MS2 run on tetragonal GaAgNi2 (I4/mmm) finished: calculated band gap = 0.0 eV
HISS+SOC run on orthorhombic TiAuAgCs2S4 (C222), P = 1 GPa finished: calculated band gap = 2.3 eV
DD-r²SCANH run on monoclinic K6H4IBr (C2/m) finished: calculated band gap = 6.4 eV
HSE06+D3(BJ) run on W2ReS5Te (Cm) finished: calculated band gap = 0.0 eV
HSE run on GaAl3As4 (P-3m1) finished: calculated band gap = 0.0 eV [measured: Ga0.25Al0.75As (alloy, F-43m): band gap 2.0 eV (300 K, indirect, Schottky barrier photoresponse)]
HSE run on tetragonal Ni2CuMo (I-4m2) finished: calculated band gap = 0.0 eV
HSE run on AgAuInAlS2Se2 (C2) finished: calculated band gap = 1.6 eV
HSE run on hexagonal InCuY (P-62m) finished: calculated band gap = 0.0 eV